Compound & Symmetry & System & Method & Result \\
\hline
GeSi$_{3}$ & #160 & biaxially strained by -1.5% in the (0001) plane & PBE & lowest zone-centre optic mode frequency (negative when imaginary) 93.70 cm⁻¹ \\
WTiNb2O8 & Pm, no. 6 & +0.5% [001] uniaxial strain & WC & average DOS within approximately ±0.4 eV of the Fermi level 0.469 states/eV per atom \\